Computed values

Task: estimate the PBEsol ΔSCF on r2SCAN+rVV10 geometries result for a C atom (bonded to H, O and 2 C; one of 3 alike) of intact adsorbed Al(OiPr)3 on α-cristobalite SiO2(101) with 4.9 single silanols per nm² (coverage 0.61 per nm²) (remark: its lab check passed, but had no case like this).
Answer: C 1s binding energy (referenced to the vacuum level of the adsorbate-free surface, calibrated to one measured line) 291.57 eV

Q: What does HSE06 ΔSCF on r2SCAN+rVV10 geometries give for a C atom (in C13H17HfO; bonded to 3 C and Hf; one of 2 alike) of the adsorbed product of the step O-H* + Hf(MeCp)2Me(OMe) → O-Hf(MeCp)2(OMe)* + CH4 on hydroxylated (-111) surface of monoclinic HfO2 with 2.3 terminal and 2.3 bridging OH groups per nm² (θ = 0.76 nm⁻²) (remark: its lab check passed, but had no case like this; the product may have lower forms)?
A: The C 1s binding energy (referenced to the vacuum level of the adsorbate-free surface, calibrated to one measured line) is 290.03 eV.

Q: What does RPBE ΔSCF on r2SCAN+rVV10 geometries give for a C atom (in C8H13Pt; bonded to H and 2 C, and to 2 Mo of the surface) of the adsorbed product of the step Pt(MeCp)Me3 → Pt(MeCp)Me2* + Me* on pristine molybdenum (110) substrate (θ = 0.89 nm⁻²) (remark: its lab check passed, but had no case like this; the product may have lower forms)?
A: The C 1s BE (vs. EF, one-point calibration to experiment) is 284.19 eV.

Task: estimate the r2SCAN ΔSCF on r2SCAN+rVV10 geometries result for a C atom (bonded to 3 H and Si; one of 2 alike) of intact adsorbed SiMe2(NMe2)2 on Ru(0001), with a quarter layer of O in hcp hollows (2×2) (coverage 0.99 per nm²) (remark: its lab check passed, but had no case like this; the hole is probably overscreened in this small cell; a charge-transfer final state, so the main line may lie higher).
Answer: C 1s BE (vs. EF, one-point calibration to experiment) 284.97 eV